Simulation summary

- Ta2Ti3Ru7 (space group P3m1): r2SCAN average DOS within approximately ±0.4 eV of the Fermi level 1.041 states/eV per atom
- orthorhombic Nb<sub>2</sub>Sn<sub>3</sub>(0 0 1) (space group #64), 10.6 Å film: WC average DOS within approximately ±0.2 eV of the Fermi level 0.673 states/eV per atom